Calculated properties

We ran B3LYP-D4/C-PCM with no outer waters on aqueous-phase [Cr(H2PO4)(H2O)5]2+ (octahedral, quartet, ligand bound by 1 phosphoryl O, protonated at phosphoryl O ×2; ligand, in any protonation state: phosphate) and found that its bond length from Cr to the ligand's phosphoryl O is 1.921 Å, its shortest Cr–OH2 bond length is 2.000 Å and its maximum Cr–O(water) bond length is 2.021 Å.